Calculated properties

Within r2SCAN+rVV10, ZrTlCsCl6 [P-31c] is found to have an E_f of -2.03 eV/atom. Y6AgAl5 [Cmmm] was studied in DFT-r2SCAN, where its average Y Bader charge equals 1.41 e, its average Ag Bader charge equals -1.32 e and its average Al Bader charge equals -1.42 e. Within DFT-r2SCAN, BiSn2Au4Sb [I4/mmm] is found to have an imaginary part of the interband dielectric function at 3 eV of 5.5 and an imaginary part of the interband dielectric function at 5 eV of 3.0. Al3Cu2Ca [Cmcm] was studied in DFT-r2SCAN, where its imaginary part of the interband dielectric function at 3 eV equals 16 and its imaginary part of the interband dielectric function at 5 eV equals 5.1. Within DFT-r2SCAN, BiFe2O [I4_1/amd] is found to have a theoretical band gap with SOC of 0.00 eV. The 193Ir Mössbauer spectrum of MoCrIr6 [P4/mmm] was studied in DFT-r2SCAN, where its average Mössbauer isomer shift (IS) referenced to iridium metal equals 0.58 mm/s. Within r2SCAN+U, Li2VBr4 [Cmmm] is found to have a V–Br nearest-neighbor distance of 2.66 Å and a Li–Br nearest-neighbor distance of 2.73 Å. Within r2SCAN+rVV10 shifted to the HSE06 gap, CaSr2Sb2 [P-3m1] is found to have an ordinary-ray index of refraction at a wavelength of 589 nm of 3.56 and a refractive index nc at 589 nm of 3.64. Within DFT-r2SCAN, GaPd14Ni [Amm2] is found to have an E_f of -0.10 eV/atom. VNb6Rb2Cl18 [R-3] was studied in r2SCAN+U shifted to the HSE06 gap, where its long-wavelength refractive index equals 2.52, its optical dielectric constant equals 6.38, its index of refraction at 589 nm equals 1.95, its long-wavelength Δn equals 0.008, its Δn(589 nm) equals 0.102 and its photon energy hν at the 1 per micron onset of direct absorption equals 1.56 eV. Within DFT-r2SCAN, Ta2K2O3F6 [Pnma] is found to have a Ta–O nearest-neighbor distance of 1.90 Å, a Ta–F nearest-neighbor distance of 1.96 Å and a K–F nearest-neighbor distance of 2.71 Å. Tl3Ce2PrS6 [C2/m] was studied in r2SCAN+rVV10, where its mh* along a equals 36 m_0 and its hole effective mass along [010] equals 37 m_0.